Computed values

At the PBEsol level, Zn$_{4}$Te$_{3}$Se (P$\bar{4}$3m) (remark: doubtful) shows a mean electronic relative permittivity of 8.930 and a long-wavelength refractive index (mean over directions) of 2.988. At the PBEsol level, LiCaSb (P4/nmm) (remark: doubtful) shows a mean electronic relative permittivity of 11.28 and a long-wavelength refractive index (mean over directions) of 3.358.